First-principles data

crystal & symmetry & theory & result \\
\hline
rhombohedral HgCdTeSe & R3m & r²SCAN+rVV10 & solar absorptance α$_{s}$ (opaque) 71 %; T$_{lum}$ (film thickness 10 nm) 50 %; hyperbolic spectral bandwidth Δ(ħω) 0.00 eV; absorptive part ε$_{2}$ of the interband dielectric function averaged from 800 to 2500 nm 2.2 \\
trigonal SrCaAu$_{2}$P$_{2}$ & P$\bar{3}$m1 & r2SCAN meta-GGA & solar absorptance α$_{s}$ (opaque) 61 %; T$_{lum}$ (film thickness 10 nm) 27 %; hyperbolic spectral bandwidth Δ(ħω) 0.00 eV; absorptive part ε$_{2}$ of the interband dielectric function averaged from 800 to 2500 nm 8.2 \\
Cu3V4S8 & Cm & r2SCAN meta-GGA & solar absorptance α$_{s}$ (opaque) 66 %; T$_{lum}$ (film thickness 10 nm) 42 %; hyperbolic spectral bandwidth Δ(ħω) 0.00 eV; absorptive part ε$_{2}$ of the interband dielectric function averaged from 800 to 2500 nm 10 \\
monoclinic Ba$_{3}$Sn$_{2}$Ge$_{4}$ & C2/m & r2SCAN meta-GGA & solar absorptance α$_{s}$ (opaque) 54 %; T$_{lum}$ (film thickness 10 nm) 23 %; hyperbolic spectral bandwidth Δ(ħω) 0.00 eV; absorptive part ε$_{2}$ of the interband dielectric function averaged from 800 to 2500 nm 12 \\
rhombohedral Mg$_{3}$Cr$_{3}$O$_{8}$ & R$\bar{3}$m & r²SCAN+U & solar absorptance α$_{s}$ (opaque) 87 %; T$_{lum}$ (film thickness 10 nm) 94 %; hyperbolic spectral bandwidth Δ(ħω) 0.00 eV; absorptive part ε$_{2}$ of the interband dielectric function averaged from 800 to 2500 nm 1.8 \\
Ba2AgSi3 & Fmmm & r2SCAN meta-GGA & solar absorptance α$_{s}$ (opaque) 59 %; T$_{lum}$ (film thickness 10 nm) 32 %; hyperbolic spectral bandwidth Δ(ħω) 0.00 eV; absorptive part ε$_{2}$ of the interband dielectric function averaged from 800 to 2500 nm 14 \\
orthorhombic Cu$_{2}$O (dicopper oxide) & Imma & r2SCAN meta-GGA & solar absorptance α$_{s}$ (opaque) 70 %; T$_{lum}$ (film thickness 10 nm) 52 %; hyperbolic spectral bandwidth Δ(ħω) 0.00 eV; absorptive part ε$_{2}$ of the interband dielectric function averaged from 800 to 2500 nm 3.5 \\
cubic HfNiIrGa & F$\bar{4}$3m & r2SCAN meta-GGA & solar absorptance α$_{s}$ (opaque) 49 %; T$_{lum}$ (film thickness 10 nm) 33 %; absorptive part ε$_{2}$ of the interband dielectric function averaged from 800 to 2500 nm 54 \\
Y3BS2 & Fddd & r2SCAN meta-GGA & solar absorptance α$_{s}$ (opaque) 64 %; T$_{lum}$ (film thickness 10 nm) 55 %; hyperbolic spectral bandwidth Δ(ħω) 0.00 eV; absorptive part ε$_{2}$ of the interband dielectric function averaged from 800 to 2500 nm 16 \\
CaZn2BiSb & P3m1 & r²SCAN+rVV10 & solar absorptance α$_{s}$ (opaque) 57 %; T$_{lum}$ (film thickness 10 nm) 25 %; hyperbolic spectral bandwidth Δ(ħω) 0.00 eV; absorptive part ε$_{2}$ of the interband dielectric function averaged from 800 to 2500 nm 2.3 \\
tetragonal Ti$_{2}$WFe$_{5}$B$_{2}$ & P4/mbm & r2SCAN meta-GGA & solar absorptance α$_{s}$ (opaque) 41 %; T$_{lum}$ (film thickness 10 nm) 9 %; hyperbolic spectral bandwidth Δ(ħω) 0.00 eV; absorptive part ε$_{2}$ of the interband dielectric function averaged from 800 to 2500 nm 21 \\
monoclinic GeTe$_{2}$ (germanium ditelluride) & C2/c & r²SCAN+rVV10 & solar absorptance α$_{s}$ (opaque) 66 %; T$_{lum}$ (film thickness 10 nm) 44 %; hyperbolic spectral bandwidth Δ(ħω) 0.00 eV; absorptive part ε$_{2}$ of the interband dielectric function averaged from 800 to 2500 nm 4.7 \\
HfZrN2 & P63/mmc & r2SCAN meta-GGA & solar absorptance α$_{s}$ (opaque) 43 %; T$_{lum}$ (film thickness 10 nm) 20 %; hyperbolic spectral bandwidth Δ(ħω) 0.00 eV; absorptive part ε$_{2}$ of the interband dielectric function averaged from 800 to 2500 nm 24 \\
La2YP3 & I4/mmm & r²SCAN+rVV10 & solar absorptance α$_{s}$ (opaque) 65 %; T$_{lum}$ (film thickness 10 nm) 46 %; hyperbolic spectral bandwidth Δ(ħω) 0.00 eV; absorptive part ε$_{2}$ of the interband dielectric function averaged from 800 to 2500 nm 9.1 \\
CuInSeS & R3m & r2SCAN meta-GGA & solar absorptance α$_{s}$ (opaque) 75 %; T$_{lum}$ (film thickness 10 nm) 66 %; hyperbolic spectral bandwidth Δ(ħω) 0.00 eV; absorptive part ε$_{2}$ of the interband dielectric function averaged from 800 to 2500 nm 3.8 \\
triclinic CuCoSe$_{6}$ & P$\bar{1}$ & r2SCAN meta-GGA & solar absorptance α$_{s}$ (opaque) 58 %; T$_{lum}$ (film thickness 10 nm) 32 %; hyperbolic spectral bandwidth Δ(ħω) 0.00 eV; absorptive part ε$_{2}$ of the interband dielectric function averaged from 800 to 2500 nm 15 \\
hexagonal NaTlTe$_{2}$ & P$\bar{6}$m2 & r²SCAN+rVV10 & solar absorptance α$_{s}$ (opaque) 68 %; T$_{lum}$ (film thickness 10 nm) 72 %; hyperbolic spectral bandwidth Δ(ħω) 0.00 eV; absorptive part ε$_{2}$ of the interband dielectric function averaged from 800 to 2500 nm 14 \\
rhombohedral Na$_{2}$Au$_{3}$TlAs$_{2}$ & R$\bar{3}$m & r2SCAN meta-GGA & solar absorptance α$_{s}$ (opaque) 54 %; T$_{lum}$ (film thickness 10 nm) 30 %; hyperbolic spectral bandwidth Δ(ħω) 0.00 eV; absorptive part ε$_{2}$ of the interband dielectric function averaged from 800 to 2500 nm 12 \\
trigonal Sr$_{3}$Zn$_{2}$In$_{2}$Ge$_{4}$ & P$\bar{3}$m1 & r2SCAN meta-GGA & solar absorptance α$_{s}$ (opaque) 51 %; T$_{lum}$ (film thickness 10 nm) 20 %; hyperbolic spectral bandwidth Δ(ħω) 0.00 eV; absorptive part ε$_{2}$ of the interband dielectric function averaged from 800 to 2500 nm 6.6 \\
tetragonal Sr$_{2}$Eu$_{2}$Bi$_{2}$O & I4/mmm & r²SCAN+rVV10 & solar absorptance α$_{s}$ (opaque) 69 %; T$_{lum}$ (film thickness 10 nm) 50 %; hyperbolic spectral bandwidth Δ(ħω) 0.00 eV; absorptive part ε$_{2}$ of the interband dielectric function averaged from 800 to 2500 nm 4.8 \\
orthorhombic CuAlTiS$_{4}$ & Imma & r2SCAN meta-GGA & solar absorptance α$_{s}$ (opaque) 66 %; T$_{lum}$ (film thickness 10 nm) 55 %; hyperbolic spectral bandwidth Δ(ħω) 0.00 eV; absorptive part ε$_{2}$ of the interband dielectric function averaged from 800 to 2500 nm 8.2 \\
hexagonal Sc$_{3}$ZnO & P6$_{3}$/m & r2SCAN meta-GGA & solar absorptance α$_{s}$ (opaque) 50 %; T$_{lum}$ (film thickness 10 nm) 29 %; hyperbolic spectral bandwidth Δ(ħω) 0.00 eV; absorptive part ε$_{2}$ of the interband dielectric function averaged from 800 to 2500 nm 29 \\
ZrAsTe & Immm & r2SCAN meta-GGA & solar absorptance α$_{s}$ (opaque) 55 %; T$_{lum}$ (film thickness 10 nm) 35 %; hyperbolic spectral bandwidth Δ(ħω) 0.00 eV; absorptive part ε$_{2}$ of the interband dielectric function averaged from 800 to 2500 nm 19 \\
monoclinic CaY$_{2}$ZrN$_{4}$ & P2/m & r2SCAN meta-GGA & solar absorptance α$_{s}$ (opaque) 70 %; T$_{lum}$ (film thickness 10 nm) 56 %; hyperbolic spectral bandwidth Δ(ħω) 0.00 eV; absorptive part ε$_{2}$ of the interband dielectric function averaged from 800 to 2500 nm 3.1 \\